TiVO4 (#65), -2.4% biaxial strain in the (100) plane by PBEsol → a-axis length 6.498 angstrom, b-axis lattice constant 6.346 angstrom, c lattice constant 2.808 angstrom, theoretical density 4.670 g/cc, average distance from each atom to its closest neighbor 1.896 angstrom, distance from vanadium to the closest atom in its first coordination shell 1.872 angstrom
Sr2RuNbO6 (#123) by PBEsol → a-axis length 5.592 angstrom, c lattice constant 3.973 angstrom, theoretical density 6.218 g/cc, average distance from each atom to its closest neighbor 2.132 angstrom, distance from strontium to the closest atom in its first coordination shell 2.796 angstrom, longest Sr–neighbour distance in the first coordination sphere 2.803 angstrom
Li2CuAlAs2 (#160), at 5 GPa by PBEsol → a-axis length 4.029 angstrom, c lattice constant 19.82 angstrom, theoretical density 4.545 g/cc, average distance from each atom to its closest neighbor 2.391 angstrom, distance from lithium to the closest atom in its first coordination shell 2.309 angstrom, longest Li–neighbour distance in the first coordination sphere 2.910 angstrom
Pb6OTe5 (#12), -1.2% biaxial strain in the (001) plane by PBE → a-axis length 23.22 angstrom, b-axis lattice constant 4.500 angstrom, c lattice constant 7.888 angstrom, theoretical density 8.066 g/cc, average distance from each atom to its closest neighbor 2.947 angstrom, distance from oxygen to the closest atom in its first coordination shell 2.322 angstrom
Ta2WMo2 (#69), +0.8% uniaxial strain along [001] by PBEsol → a-axis length 3.180 angstrom, b-axis lattice constant 4.538 angstrom, c lattice constant 22.54 angstrom, theoretical density 15.06 g/cc, average distance from each atom to its closest neighbor 2.734 angstrom, distance from molybdenum to the closest atom in its first coordination shell 2.678 angstrom
SnAl2HfO6 (#123), at 4 GPa by PBE → a-axis length 3.686 angstrom, c lattice constant 7.459 angstrom, theoretical density 7.328 g/cc, average distance from each atom to its closest neighbor 1.986 angstrom, distance from aluminum to the closest atom in its first coordination shell 1.829 angstrom, longest Al–neighbour distance in the first coordination sphere 1.900 angstrom
HfNb5N6 (P-6m2) by PBEsol → a-axis length 2.978 angstrom, c lattice constant 16.50 angstrom, theoretical density 9.528 g/cc, average distance from each atom to its closest neighbor 2.194 angstrom
ordered Zr0.75Ti0.25O2 (#38) by PBE → a-axis length 3.582 angstrom, b-axis lattice constant 7.113 angstrom, c lattice constant 10.60 angstrom, theoretical density 5.527 g/cc, average distance from each atom to its closest neighbor 2.007 angstrom
InGa4AlN6 (P3m1) by PBE → a-axis length 3.259 angstrom, c lattice constant 15.99 angstrom, theoretical density 5.698 g/cc, average distance from each atom to its closest neighbor 1.967 angstrom
Zn2Sc2O5 (#194) by PBE → a-axis length 3.370 angstrom, c lattice constant 23.13 angstrom, theoretical density 4.391 g/cc, average distance from each atom to its closest neighbor 2.014 angstrom, distance from zinc to the closest atom in its first coordination shell 1.989 angstrom, longest Zn–neighbour distance in the first coordination sphere 2.049 angstrom
TaVO5 (#11), +1.5% biaxial strain in the (010) plane by r²SCAN → a-axis length 3.976 angstrom, b-axis lattice constant 3.681 angstrom, c lattice constant 12.59 angstrom, theoretical density 5.624 g/cc, average distance from each atom to its closest neighbor 1.790 angstrom, distance from tantalum to the closest atom in its first coordination shell 1.839 angstrom
CsCl-type RuSi (Pm-3m) by PBEsol → a-axis length 2.910 angstrom, theoretical density 8.701 g/cc, average distance from each atom to its closest neighbor 2.520 angstrom [observed: a = 2.9 Å (α, CsCl type), density = 8.5 g/cm³ (β, B2)]
Sr3CuVO6 (R-3c) by PBE+U → a-axis length 9.660 angstrom, c lattice constant 11.22 angstrom
WSeTe (#6), -1% biaxial strain in the (001) plane by PBE+D3(BJ) → a-axis length 6.034 angstrom, b-axis lattice constant 3.335 angstrom, c lattice constant 13.59 angstrom, theoretical density 9.523 g/cc, average distance from each atom to its closest neighbor 2.629 angstrom, distance from tellurium to the closest atom in its first coordination shell 2.701 angstrom
ordered ZnSe0.5Te0.5 (#160) by r²SCAN → a-axis length 4.171 angstrom, c lattice constant 20.40 angstrom, theoretical density 5.467 g/cc, average distance from each atom to its closest neighbor 2.504 angstrom, distance from selenium to the closest atom in its first coordination shell 2.450 angstrom, longest Se–neighbour distance in the first coordination sphere 2.519 angstrom
Zn2Sn3O8 (C2/m), at 3 GPa by PBEsol → a-axis length 9.720 angstrom, b-axis lattice constant 6.110 angstrom, c lattice constant 5.394 angstrom, theoretical density 6.469 g/cc, average distance from each atom to its closest neighbor 2.017 angstrom, distance from tin to the closest atom in its first coordination shell 2.028 angstrom